Computed values

Mo2S3Se (Cm), sheet, 2 layers; rev-vdW-DF2 (remark: doubtful); ionisation energy 5.19 eV
umangite (Cu₃Se₂); PBE (remark: doubtful: the average over energy may be far from the value at the Fermi level itself, and can even change the other way); electronic density of states near the Fermi level (within about 0.4 eV) 0.552 states/eV per atom